KNaCu2C4 (P4/mmm, tetragonal) | GGA-PBEsol | onset of strong absorption (10 per μm): 2.015 eV | reflectance at 589 nm: 23.79 % | refractive index at 589 nm: 2.764 | extinction coefficient at 589 nm: 0.584 | refractive index at 193 nm: 1.589 | extinction coefficient at 193 nm: 0.582
FeMg6Ge2 (P-62m, hexagonal), -3% equibiaxial strain in (11-20) | BEEF-vdW | computed band gap: 0.00 eV
Ca3W2N6 (I4/mmm), +1% biaxial strain in the (001) plane | GGA-PBEsol | volume: 13.5 Å³/atom
C3H9ClSn (P21/m, monoclinic), pressurized to 1 GPa | rVV10 | volume: 10.6 Å³/atom
Sn2Si4GeC (Pm, monoclinic), pressurized to 1.5 GPa | r²SCAN | volume: 20.5 Å³/atom
Sr5Pd (P4/mmm, tetragonal) | HSE06 (remark: without LO-TO splitting) | highest zone-center phonon frequency: 130 cm-1
C12H10Cl2ZnN2O4 (P-1, triclinic), lattice parameters set to C12H10Cl2HgN2O4 values | LDA | computed smallest direct gap: 2.449 eV
MnMo7 (P4/mmm, tetragonal), +0.8% equibiaxial strain in (100) | GGA-PBEsol | lattice constant c: 6.224 Å | density: 10.09 g/cm³ | mean distance to the nearest neighbour: 2.672 Å | shortest distance from Mn to its first shell of neighbours: 2.668 Å | longest distance from Mn to its first shell of neighbours: 2.697 Å | strain normal to the (100) plane: -0.722 %
PbSn2CdS4 (P2/m, monoclinic) | r²SCAN | mean distance from the Cd site to its 6 nearest neighbours: 2.820 Å
ZrMo3S8 (Imm2), +2% biaxial strain in the (010) plane | rev-vdW-DF2 | computed band gap: 0.00 eV
Y5N (R-3m, rhombohedral), uniaxial [1-100] strain of -0.75% | HSE06 | density of states within about 0.2 eV of the Fermi level: 0.825 states/eV per atom | energy relative to the unstrained cell: 0.429 meV/atom | uniaxial stress, positive in tension: -0.712 GPa
Ti4FeCo3 (I4/mmm, tetragonal), I4/mmm atomic arrangement with 42% mixed pairs | BEEF-vdW (remark: doubtful: it includes the strain energy of another functional's geometry) | formation energy: -0.37 eV/atom
LuNi4Ga2Al (R-3m, rhombohedral), -0.5% equibiaxial strain in (10-10) | MACE-MPA-0 (machine-learned potential) | volume: 13.9 Å³/atom
Ga3Al3P4N2 (P3m1), -3.6% biaxial strain in the (11-20) plane, other dimensions held | PBEsol+D3(BJ)-ATM | energy relative to the unstrained cell: 38.81 meV/atom | mean in-plane stress, positive in tension: -11.31 GPa
CO2 (R-3m), at 1 GPa | HSE06+D3 | lattice constant a: 5.211 Å | density: 1.760 g/cm³ | mean distance to the nearest neighbour: 1.162 Å | shortest distance from O to its first shell of neighbours: 1.162 Å | longest distance from O to its first shell of neighbours: 1.162 Å; vs measured: CO2 (solid, Pa-3) at ambient pressure: density 1.6 g/cm³ (solid CO2, low temperature)
Sc4CoCu3 (P4/mmm), -2.4% biaxial strain in the (001) plane | LDA | volume: 15.1 Å³/atom
SrAg2Te2 (P-3m1, trigonal) | HSE06 | formation energy: -0.90 eV/atom
MnRu (Pm-3m, cubic) | LDA | net magnetic moment: 1.50 μB/atom
PICl6 (P-421m, tetragonal) | r2SCAN+D3(BJ) | volume: 30.3 Å³/atom
CSi5 (R32) | GGA-PBEsol | elastic constant C44: 53.36 GPa | Poisson's ratio (Hill average): 0.233 | Vickers hardness (empirical estimate): 10.88 GPa | longitudinal speed of sound in a polycrystal: 8.880 km/s | transverse speed of sound in a polycrystal: 5.242 km/s | elastic Debye temperature: 685.0 K
silver(I) phosphate (P-43n, cubic), +2.25% equibiaxial strain in (001) | PBE0 | computed band gap: 2.48 eV
GaBiTa2O8 (Cm) | r²SCAN | formation energy: -2.52 eV/atom
Hf2ScN (P63/mmc, hexagonal), +3% equibiaxial strain in (10-10) | GGA-PBEsol | density of states within about 0.2 eV of the Fermi level: 1.125 states/eV per atom | energy relative to the unstrained cell: 23.86 meV/atom | mean in-plane stress, positive in tension: 7.140 GPa
PbGeSi4N8 (I-4, tetragonal) | GGA-PBEsol | mean electron effective mass: 0.40 m_e